Crystal, Space group, System, Functional, Remark, Result
CrFe5Rh6, Immm, -, r2SCAN, -, average QTAIM atomic volume of Cr 10.4 Å^3; average QTAIM atomic volume of Fe 10.3 Å^3; average QTAIM atomic volume of Rh 16.7 Å^3
HoYCr2O8, F222, -, r2SCAN+U, -, "hole mass along the a-axis 2.9 m_e; b-axis hole mass mh,b 9.9 m_e; mh* (∥ c) 10 m_e"
monoclinic Cs2Ho2HfTe6 (cesium holmium hafnium telluride), "C2/m, monoclinic", -, r2SCAN+rVV10, 4f levels left out, E above hull 12 meV atom⁻¹; ρ 5.89 g/cc; formation energy per atom including spin-orbit coupling -1.444 eV atom⁻¹
tetragonal Sc5TiAl4 intermetallic, "P4/mmm, tetragonal", -, r2SCAN, -, number of electrons in occupied 3d states per Sc atom 2.0; normalized first moment of the occupied Sc 3d projected density of states about EF -1.59 eV; number of electrons in occupied 3d states per Ti atom 2.9; normalized first moment of the occupied Ti 3d projected density of states about EF -0.87 eV; number of electrons in occupied 3p states per Al atom 2.4; normalized first moment of the occupied Al 3p projected density of states about EF -2.54 eV
wadeite (ZrK2Si3O9), -, -, r2SCAN, -, conduction-band effective mass parallel to the ab plane 0.55 m_e; c-axis electron effective mass 0.58 m_e
orthorhombic YPtGe (yttrium platinum germanide), "Pnma, orthorhombic", -, r2SCAN, -, Fermi-level DOS projected onto Y 4d orbitals (per eV per Y atom) 0.47; Fermi-level DOS projected onto Pt 5d orbitals (per eV per Pt atom) 0.23; Fermi-level DOS projected onto Ge 4s orbitals (per eV per Ge atom) 0.024; Fermi-level DOS projected onto Ge 4p orbitals (per eV per Ge atom) 0.36
tetragonal CuIn5 intermetallic, "P4/mmm, tetragonal", -, r2SCAN, -, "absorption cross section per particle volume (C_abs/V) for a small sphere immersed in water, 400 to 700 nm 4.3 μm²/μm³; absorption cross section per particle volume (C_abs/V) for a small sphere immersed in water, 700 to 1350 nm 1.2 μm²/μm³"
hexagonal Ti2PtCuGa2 intermetallic, "P-6m2, hexagonal", -, r2SCAN, -, logarithmic volume derivative of the magnetic moment 0.55; bulk modulus 149 GPa
Sr7SnP6, Ibam, -, r2SCAN+SOC, -, valence-band spin splitting Δv 0.00 meV; valence-band spin-splitting coefficient α 0.00 eV Å; conduction-band spin splitting 0.00 meV; spin-splitting strength α in the conduction band 0.00 eV Å
tetragonal VPd12Al3 intermetallic, "P4/mmm, tetragonal", -, r2SCAN, -, Fermi-level DOS projected onto V 3d orbitals (per eV per V atom) 1.58; Fermi-level DOS projected onto Pd 4d orbitals (per eV per Pd atom) 0.61; Fermi-level DOS projected onto Al 3p orbitals (per eV per Al atom) 0.14
rhombohedral YCu2Au4Al intermetallic, "R-3m, rhombohedral", -, r2SCAN, -, electric field gradient Vzz at Y -0.41 ×10²¹ V/m²; asymmetry parameter of the electric field gradient at Y 0.00; electric field gradient Vzz at Cu 2.10 ×10²¹ V/m²; asymmetry parameter of the electric field gradient at Cu 0.00; magnitude of e²qQ/h at the Cu site 11.2 MHz; Cu NQR frequency ν_NQR (highest line) 5.60 MHz
CaPtAuSb2, P21/m, -, r2SCAN, -, lightness (L*) 73; a* value 0.00; b* value 0.00; chroma in the CIE L*a*b* colour space 1
orthorhombic Y2Fe3Si5 (yttrium iron silicide), "Ibam, orthorhombic", -, r2SCAN, -, Bader partial charge averaged over Y sites 1.66 e; Bader partial charge averaged over Fe sites -0.40 e; Bader partial charge averaged over Si sites -0.42 e
monoclinic AuSc4AsSe2, "P2/m, monoclinic", -, r2SCAN, -, nearest-neighbour Sc–As distance 2.71 angstrom; nearest-neighbour Sc–Au distance 2.74 angstrom; nearest-neighbour Sc–Se distance 2.75 angstrom
tetragonal Sc6CoRu intermetallic, "I4/mmm, tetragonal", -, r2SCAN, -, magnitude of e²qQ/h at the Ru site 7.70 MHz; Ru NQR frequency ν_NQR (highest line) 2.31 MHz
monoclinic Ba3B2S6, "C2/m, monoclinic", -, r2SCAN+rVV10, -, nearest-neighbour B–S distance 1.81 angstrom; nearest-neighbour Ba–S distance 3.08 angstrom
HfAuAl, F-43m, -, r2SCAN, -, valence-band separation Ev1 − Ev2 0.00 eV
monoclinic double perovskite HoSr2SbO6, -, -, HSE06, 4f levels left out, theoretical energy band gap 5.7 eV
orthorhombic Y3Sn5Bi2 intermetallic, "Cmmm, orthorhombic", 119Sn Mössbauer parameters, r2SCAN+rVV10, -, average isomer shift relative to CaSnO3 or SnO2 2.34 mm/s
monoclinic CaH2At2, "C2/m, monoclinic", -, r2SCAN+rVV10, -, electron mass parallel to the b-axis 0.50 m_e; me* at 10° from the (100) plane normal 0.74 m_e; effective electron mass at 10° to the c direction 2.7 m_e
TlCuHfS3, Cmcm, -, r2SCAN, -, average QTAIM atomic volume of Tl 28.2 Å^3; average QTAIM atomic volume of Cu 12.2 Å^3; average QTAIM atomic volume of Hf 12.2 Å^3; average QTAIM atomic volume of S 25.4 Å^3
rhombohedral NiAsO2, "R-3m, rhombohedral", -, r2SCAN+U, -, real part of the dielectric constant at a wavelength of 633 nm -4.8; imaginary part of the dielectric function at 633 nm 7.9
Sr6ZnBi2, P-62m, -, r2SCAN+rVV10, -, bulk modulus B 26 GPa
orthorhombic Pd6AgZn5 intermetallic, "Immm, orthorhombic", -, r2SCAN, -, imaginary dielectric function ε2 (interband only) at 0.5 eV 32; imaginary dielectric function ε2 (interband only) at 0.75 eV 16; imaginary dielectric function ε2 (interband only) at 1 eV 16; imaginary dielectric function ε2 (interband only) at 1.25 eV 14; imaginary dielectric function ε2 (interband only) at 1.5 eV 13; imaginary dielectric function ε2 (interband only) at 2 eV 12
orthorhombic La3PdAg2 intermetallic, "Cmmm, orthorhombic", -, r2SCAN, -, bare Drude plasma energy 4.23 eV; minimum unscreened ħω_p over polarizations 3.74 eV; energy of the lowest plasmon mode 10.62 eV; fraction of incident sunlight absorbed by an opaque specimen 42 %; visible light transmittance of a 10 nm film 30 %; hyperbolic spectral bandwidth Δ(ħω) 0.00 eV
orthorhombic Ca2AgZn intermetallic, "Amm2, orthorhombic", -, r2SCAN, -, ρλ along the worst axis 20.0 ×10⁻¹⁶ Ω m²
orthorhombic La5Sn intermetallic, "Cmmm, orthorhombic", 119Sn Mössbauer parameters, r2SCAN, -, isomer shift (IS) at the Sn site relative to CaSnO3 or SnO2 1.80 mm/s; Sn Mössbauer ΔEQ -0.53 mm/s; electric field gradient Vzz at Sn 6.17 ×10²¹ V/m²; asymmetry parameter of the electric field gradient at Sn 0.48
tetragonal Rb4Cd3Cl10 (rubidium cadmium chloride), "I4/mmm, tetragonal", -, HSE06, -, theoretical direct band gap 4.32 eV; theoretical energy gap including spin-orbit interaction 3.58 eV
monoclinic C3H15Cl3MnNO3P, "P2_1, monoclinic", -, r2SCAN+rVV10, -, me* at 4° from the (100) plane normal 4.5 m_e; effective electron mass at 4° to the c direction 5.5 m_e; electron mass parallel to the b-axis 6.7 m_e
tetragonal ZrTi2Co3 intermetallic, "P4/mmm, tetragonal", -, r2SCAN, -, lightness (L*) 76; a* value 1; b* value -4; chroma in the CIE L*a*b* colour space 4
rhombohedral Rb4LiPa3S8 (rubidium lithium protactinium sulfide), "R-3m, rhombohedral", -, r2SCAN+rVV10, -, density of states at the Fermi level 0.39 per eV per atom
tetragonal LiNiIrF6 (lithium nickel iridium fluoride), "P4_2nm, tetragonal", -, HSE06, -, theoretical energy band gap 4.3 eV